PBEsol on HSE06 geometries predicts that a Si dangling bond (backed by three C) with added SH (charge +1; spin moment 1 μB; 0.7 Å into the amorphous SiO2 from the interface at the Si face (0001) of 4H-SiC; nearest its centre are S at 0.8 Å, H at 1.3 Å and Si at 1.7 Å) in a stack of SiO2 on the (0001) and (000-1) surfaces of 4H-SiC (remark: atoms' shifts narrowly missed their lab check; one small model of the interface) has an initial-state Si 2p binding-energy shift caused by the defect (one atom 1.7 Å from the defect's centre) of 1.57 eV, an initial-state C 1s binding-energy shift caused by the defect (one atom 2.6 Å from the defect's centre, the lower in value of 2 sorts there) of 0.69 eV, an initial-state C 1s binding-energy shift caused by the defect (one atom 2.6 Å from the defect's centre, the higher in value of 2 sorts there) of 0.75 eV, an initial-state O 1s binding-energy shift caused by the defect (one atom 2.6 Å from the defect's centre, the lower in value of 2 sorts there) of 0.84 eV, an initial-state O 1s binding-energy shift caused by the defect (one atom 2.6 Å from the defect's centre, the higher in value of 2 sorts there) of 1.21 eV and an initial-state O 1s binding-energy shift caused by the defect (one atom 2.8 Å from the defect's centre) of 0.74 eV.